First-principles data

Compound & Symmetry & Case & Theory & Remark & Result \\
\hline
SiO2 (silica) & No. 46 & ε_biax = +0.5% in the (001) plane & DFT-PBEsol & doubtful & hole mass (harmonic mean over directions) 3.642 m_e \\
Mg3S2Se3TeZn3 & No. 157 & - & GLLB-SC & - & hole mass (harmonic mean over directions) 0.451 m_e \\
Ga3S2Se & No. 12 & ε_biax = +0.8% in the (010) plane & r2SCAN+rVV10 & - & hole mass (harmonic mean over directions) 0.377 m_e \\
columbite-type calcium metaniobate & - & (001)-plane biaxial strain: +1.5%, cell clamped out of plane & DFT (LDA) & doubtful & hole mass (harmonic mean over directions) 2.362 m_e \\
C4Ge2Si5Zr & No. 146 & - & mBJ & - & hole mass (harmonic mean over directions) 0.452 m_e \\
Al2GaN6Sc3 & No. 8 & shear strain of +1.12% between the [100] and [001] directions & DFT-PBE & - & hole mass (harmonic mean over directions) 1.583 m_e \\
anti-CdCl2-type caesium oxide & - & ε_biax = -2.4% in the (0001) plane & DFT-PBE & doubtful & hole mass (harmonic mean over directions) 2.754 m_e \\
SrTiO3 (STO) & No. 194 & ε_biax = +1.2% in the (0001) plane & r2SCAN+D3(BJ) & - & hole mass (harmonic mean over directions) 1.509 m_e; energy relative to the unstrained cell 3.589 meV/atom; mean in-plane stress, positive in tension 3.846 GPa \\
KLa2RbSe4 & No. 12 & - & DFT-PBE & - & hole mass (harmonic mean over directions) 0.636 m_e \\
NiO6Si2Sr & No. 15 & in the unit cell of CaNiSi2O6 & DFT-PBE & doubtful & hole mass (harmonic mean over directions) 8.101 m_e \\
hexagonal lithium peroxide & No. 194 & uniaxial strain ε = +1% along [11-20] & DFT (r2SCAN) & doubtful & hole mass (harmonic mean over directions) 2.719 m_e \\
LaYO3 & Cm & - & DFT (LDA) & doubtful & hole mass (harmonic mean over directions) 1.742 m_e \\